Calculated properties

With r²SCAN, we obtain for orthorhombic MnGaB [Cmmm] (remark: without LO-TO splitting) a maximum zone-center phonon frequency (no LO-TO splitting) of 910 cm^-1.
With r²SCAN, we obtain for monoclinic Mg$_{3}$SeS$_{2}$ [Cc] (remark: without LO-TO splitting) a maximum zone-center phonon frequency (no LO-TO splitting) of 342 cm^-1.